Crystal; Symmetry; Functional; Bulk modulus [GPa]
SnTi2Ba3O9; Cm; MACE-MPA-0 (machine-learned potential); 108